With GGA-PBEsol, we obtain for CuSnO$_{2}$ (Imma, No. 74) ((100) biaxial strain, ε = -1%) a calculated band-gap energy of 0.00 eV.